Calculated properties

COS on low-cristobalite SiO2(101) with OSiMe3 and OH densities of 2.4 and 2.4 per nm², respectively, intact molecule, surface coverage 0.61 nm^-2
functional: r2SCAN+rVV10
remark: one of several forms of this termination; at best metastable, as a reacted form is lower in r2SCAN+rVV10
q_ads (Bader, net): 0.01 e
vacuum level shift ΔE_vac due to adsorption: 0.12 eV

adsorbed CHF3 on the hydroxylated (-111) surface of monoclinic HfO2, with 2.3 terminal and 2.3 bridging OH groups per nm², intact molecule, surface coverage 0.76 nm^-2
functional: r2SCAN+rVV10
q_ads (Bader, net): -0.02 e
vacuum level shift ΔE_vac due to adsorption: 0.05 eV

atomic Cl adsorbed on Si(111), with one H on each top Si atom, adsorbate surface density 0.87 × 10¹⁸ m⁻²
functional: r2SCAN+rVV10
remark: a bond of the surface opens; some Bader basins are ill defined
q_ads (Bader, net): -0.77 e

MoHCp2 adsorbed on Mo(111)
functional: rev-vdW-DF2
remark: some starts fell apart, so it may be short-lived
total net Bader charge summed over the adsorbate atoms: -1.17 e
ΔΦ (after minus before adsorption) at one adsorbate per 1.55 nm²: -0.51 eV
highest harmonic wavenumber of the adsorbate: 3178 cm⁻¹

NCCN adsorbed on Rh(211)
functional: rev-vdW-DF2
total net Bader charge summed over the adsorbate atoms: -1.02 e
ΔΦ (after minus before adsorption) at one adsorbate per 1.07 nm²: 0.24 eV
highest harmonic wavenumber of the adsorbate: 1506 cm⁻¹

cyclo[CCCHCHCH] adsorbed on Si/Ti-terminated C54-TiSi2(131) (axes a < b < c)
functional: rev-vdW-DF2
total net Bader charge summed over the adsorbate atoms: -1.88 e
ΔΦ (after minus before adsorption) at one adsorbate per 1.11 nm²: -0.18 eV
highest harmonic wavenumber of the adsorbate: 3132 cm⁻¹

CO2 on an amorphous Al2O3 film surface with [OH] = 7.2 nm⁻², intact molecule, surface coverage 0.90 nm^-2
functional: r2SCAN+rVV10
remark: one small patch, and a learned potential made the glass; the surface is metastable, as it has a lower form; at best metastable, as a reacted form is lower in r2SCAN+rVV10
q_ads (Bader, net): -0.03 e
vacuum level shift ΔE_vac due to adsorption: 0.06 eV

NH3 adsorbed on the Ru(0001) surface precovered with 9.8 × 10^14 NH/cm², 1.02 nm² surface supercell
functional: rev-vdW-DF2
remark: the layer rearranges into a higher form than its reference, and a lower one may exist
total net Bader charge summed over the adsorbate atoms: 0.10 e
work function change upon adsorption, ΔΦ: -0.36 eV
highest harmonic wavenumber of the adsorbate: 3441 cm⁻¹

SiMe3(NMe2) adsorbed on fluorinated β-Ga2O3(010), with 2.9 terminal F and 8.7 bridging F per nm², intact molecule, surface coverage 0.73 nm^-2
functional: r2SCAN+rVV10
remark: the surface is metastable, as it has a lower form
q_ads (Bader, net): 0.30 e
vacuum level shift ΔE_vac due to adsorption: -1.19 eV

CCHCHCCCH2CH2CO_ads on iridium (211)
functional: rev-vdW-DF2
total net Bader charge summed over the adsorbate atoms: -0.88 e
ΔΦ (after minus before adsorption) at one adsorbate per 1.09 nm²: -1.01 eV
highest harmonic wavenumber of the adsorbate: 3028 cm⁻¹

tBuOH adsorbed on bare Co(0001), coverage 1.19 per nm², intact
functional: r2SCAN+rVV10
q_ads (Bader, net): -0.01 e
adsorption-induced work function change: -1.35 eV
adsorbate magnetic moment, Hirshfeld spin analysis, magnitude: 0.04 μ_B

CF3C(O)CC(O)O adsorbed on Cu(111)
functional: rev-vdW-DF2
total net Bader charge summed over the adsorbate atoms: -1.53 e
ΔΦ (after minus before adsorption) at one adsorbate per 1.41 nm²: 0.90 eV
highest harmonic wavenumber of the adsorbate: 1670 cm⁻¹

H2Se adsorbate on dimerized Si0.5Ge0.5(100), 2×1 reconstruction, every dimer atom carrying exactly one H, intact molecule, surface coverage 0.82 nm^-2
functional: r2SCAN+rVV10
remark: one random arrangement of the alloy
q_ads (Bader, net): 0.00 e
vacuum level shift ΔE_vac due to adsorption: -0.04 eV

CNHC_ads on nickel (111)
functional: rev-vdW-DF2
total net Bader charge summed over the adsorbate atoms: -0.71 e
ΔΦ (after minus before adsorption) at one adsorbate per 0.85 nm²: -0.60 eV
highest harmonic wavenumber of the adsorbate: 3341 cm⁻¹

(benzene)(1,3-cyclohexadiene)ruthenium adsorbed on β-Si3N4(0001) with 6.0 NH2 and 6.0 NH per nm², intact molecule, surface coverage 0.67 nm^-2
functional: r2SCAN+rVV10
q_ads (Bader, net): -0.02 e
vacuum level shift ΔE_vac due to adsorption: 0.00 eV

Ni(cyclo[CCHCHCHCH])(CH2CHCH2) adsorbed on Al/Ni-terminated NiAl(110)
functional: rev-vdW-DF2
total net Bader charge summed over the adsorbate atoms: -0.97 e
ΔΦ (after minus before adsorption) at one adsorbate per 0.94 nm²: -0.96 eV
highest harmonic wavenumber of the adsorbate: 3128 cm⁻¹

SiHCH3 adspecies on the Si-terminated (011) surface of IrSi (cell axes b < a < c)
functional: rev-vdW-DF2
total net Bader charge summed over the adsorbate atoms: 0.78 e
ΔΦ (after minus before adsorption) at one adsorbate per 1.57 nm²: -0.22 eV
highest harmonic wavenumber of the adsorbate: 3017 cm⁻¹

AlMe3 adsorbed on GaN(10-10), with one F on each top Ga and one H on each top N, coverage 1.01 per nm², intact
functional: r2SCAN+rVV10
remark: at best metastable, as a reacted form is lower in r2SCAN+rVV10
q_ads (Bader, net): 0.08 e
vacuum level shift ΔE_vac due to adsorption: 0.30 eV